Calculated properties

| crystal | case | method | result |
|---|---|---|---|
| α-cristobalite SiO2(101) with 4.9 single silanols per nm² | reaction O-SiH2I* + N2O → O-SiHI(OH)* + N2 (oxidant's insertion; following O-H* + SiH2I2 → O-SiH2I* + HI; the grafted Si is bonded to one O of the surface), 1.63 nm² cell | r2SCAN+rVV10 | Hirshfeld charge of the reacting H atom (at the transition state) -0.02 e; Hirshfeld charge of the reacting N atom (at the transition state) 0.17 e; Hirshfeld charge of the reacting O atom (at the transition state) -0.10 e; highest occupied level of the slab (after the step, with any gaseous product gone, relative to vacuum) -7.45 eV; lowest unoccupied level of the slab (after the step, with any gaseous product gone, relative to vacuum) -1.56 eV |
| hydroxylated monoclinic HfO2(-111), with 2.3 terminal OH and 2.3 bridging OH per nm² | reaction O-H* + Si3H8 → O-SiH2(SiH3)* + SiH4 (first ligand exchange), 1.31 nm² cell | r2SCAN+rVV10 | Hirshfeld charge of the reacting H atom (at the transition state) 0.09 e; highest occupied level of the slab (after the step, with any gaseous product gone, relative to vacuum) -6.88 eV; lowest unoccupied level of the slab (after the step, with any gaseous product gone, relative to vacuum) -2.06 eV; change in the cell's outward dipole (after the step, with any gaseous product gone, from the surface before the step) 0.09 e Å |